Simulation summary

Pt2In (I41/amd) was studied in r2SCAN, with independent particles, where its imaginary part of the film's refractive index at 365 nm equals 2.45 and its film refractive index at 365 nm equals 2.09. Lu2Mo4O15 (P21/c) was studied in r2SCAN with the gap of HSE06, with independent particles, where its imaginary part of the film's refractive index at 365 nm equals 0.00 and its film refractive index at 365 nm equals 2.17. ilmenite-type TlSbO3 (R-3) was studied in r2SCAN with the gap of HSE06, with independent particles, where its imaginary part of the film's refractive index at 365 nm equals 0.00 and its film refractive index at 365 nm equals 2.37. Within r2SCAN+rVV10 with the gap of HSE06, with independent particles, ordered Ga0.5Al0.5Sb (P-4m2) is found to have an imaginary part of the film's refractive index at 365 nm of 1.53 and a film refractive index at 365 nm of 4.21.